Computed values

According to r2SCAN on r2SCAN+rVV10 geometries, (Mg_Al, V_N) defect pair at the 180° domain wall parallel to (11-20) in hexagonal wurtzite AlN (the armchair inversion boundary, charge +2, defect at (0.333, 0.667, 0) and (-0.333, 0.333, 0) of the non-polar parent's cell, one defect per 107 Å² of wall, wall moving held flat) (remark: not checked against measurements; uncorrected for its images' field, which can attract the wall) has an overall energy barrier for the domain wall to pass the defect, easier direction of 2.344 eV and a maximum cumulative energy rise as the domain wall passes the defect, harder direction of 2.573 eV.

According to r2SCAN+rVV10, Gd_Hf–V_O complex at the 180° (100) domain wall in orthorhombic Pca2_1 Hf0.5Zr0.5O2 (with the tetragonal pattern reversed and the polar layers in register, cations ordered in planes that alternate along c, charge +1, defect at (0, 0, 0) and (0.25, -0.25, 0.25) of the non-polar parent's cell, 3-fold O site, one defect per 51 Å² of wall, wall moving with oxygen crossing the cation plane) (remark: not checked against measurements; the wall slides freely from some places; a well on the path isn't counted; uncorrected for its images' field, which can attract the wall) has an overall energy barrier for the domain wall to pass the defect, easier direction of 1.439 eV and a maximum cumulative energy rise as the domain wall passes the defect, harder direction of 1.469 eV.